Calculations on the (10-10) RhRu surface in P-3m1 (9.3 Å thick) with r2SCAN+SOC (remark: doubtful: it includes the strain energy of another functional's geometry) yield a surface energy of 2.8 J/m2.

Calculations on the (0001) Zn$_{3}$Zr surface in P6$_{3}$/mmc (8.6 Å thick) with r2SCAN+SOC yield a surface energy of 1.5 J/m2.

Calculations on the (11-20) PtCaP surface in P-6m2 (16.1 Å thick) with r2SCAN+D3(BJ)+SOC (remark: doubtful: it includes the strain energy of another functional's geometry) yield a surface energy of 1.5 J/m2.

Calculations on the (100) CoRuCaAs$_{2}$ surface in I-4m2 (7.9 Å thick) with MACE-MPA-0 (machine-learned potential) yield a surface energy of 1.1 J/m2.

With DFT (PBEsol), we obtain for the (010) surface of Cs2CaCd2S4 in C2/m (8.4 Å film) a surface energy of 0.5 J/m2.

Calculations on the (11-20) ZnCaGe surface in P6$_{3}$/mmc (4.2 Å thick) with HSE06 hybrid DFT (remark: doubtful: it includes the strain energy of another functional's geometry) yield a surface energy of 1.0 J/m2.

With PET-MAD-S 1.6 (machine-learned potential), we obtain for the (100) PtRh surface in P4/nmm (10.9 Å thick) a surface energy of 2.3 J/m2.

Calculations on the (001) RhLaSi$_{2}$ surface in Cmcm (6.3 Å thick) with PET-OMat-S (machine-learned potential) yield a surface energy of 1.2 J/m2.

Calculations on the (001) Pd$_{4}$LaGe$_{2}$ surface in P4$_{2}$/mnm (3.9 Å thick) with DFT (PBEsol) yield a surface energy of 1.5 J/m2.

With optPBE-vdW, we obtain for the (100) Cu$_{2}$SrAs$_{2}$ surface in P4/nmm (6.4 Å thick) (remark: doubtful: it includes the strain energy of another functional's geometry) a surface energy of 0.8 J/m2.

With DFT-LDA, we obtain for the (11-20) Sn$_{2}$InTe$_{3}$ surface in P-3m1 (4.4 Å thick) (remark: doubtful: it includes the strain energy of another functional's geometry) a surface energy of 0.3 J/m2.

Calculations on the (001) AuPtW surface in P4/nmm (12.3 Å thick) with DFT (PBEsol) yield a surface energy of 1.0 J/m2.